Simulation summary

O vacancy with added F near the amorphous Al2O3/amorphous SiO2 interface, distance from interface 1 into the amorphous Al2O3: 0.6 Å; HSE06 (remark: one site in one model; shallow levels aren't counted; includes a wider rearrangement of the stack); energetically favored charge state with the Fermi level at the top of the valence band of amorphous Al2O3: 1 e; stable charge state with the Fermi level at the conduction band minimum of a-Al2O3: -1 e